DFT results

barium tetragermanate (BaGe4O9) in P321 / DFT-r2SCAN / ratio of bulk to shear moduli (K/G) 2.02 / longitudinal sound velocity 5.68 km s⁻¹ / shear-wave speed cs 3.10 km s⁻¹ / average elastic wave velocity vm 3.46 km s⁻¹ / Debye temperature θD 435 K / glass limit of κ_lat 1.2 W/mK
Ca2Pd6GeB in R-3m / DFT-r2SCAN (remark: metallic, and in good metals electrons carry most of the heat) / ratio of bulk to shear moduli (K/G) 3.00 / longitudinal sound velocity 4.71 km s⁻¹ / shear-wave speed cs 2.26 km s⁻¹ / average elastic wave velocity vm 2.54 km s⁻¹ / Debye temperature θD 291 K / glass limit of κ_lat 0.76 W/mK
cubic Co2NbSn / DFT-r2SCAN (remark: metallic, and in good metals electrons carry most of the heat) / ratio of bulk to shear moduli (K/G) 2.19 / longitudinal sound velocity 5.67 km s⁻¹ / shear-wave speed cs 3.02 km s⁻¹ / average elastic wave velocity vm 3.38 km s⁻¹ / Debye temperature θD 411 K / glass limit of κ_lat 1.1 W/mK
Y2MnCo in R3m / r2SCAN+rVV10 (remark: metallic, and in good metals electrons carry most of the heat) / ratio of bulk to shear moduli (K/G) 2.61 / longitudinal sound velocity 3.97 km s⁻¹ / shear-wave speed cs 2.00 km s⁻¹ / average elastic wave velocity vm 2.24 km s⁻¹ / Debye temperature θD 234 K / glass limit of κ_lat 0.54 W/mK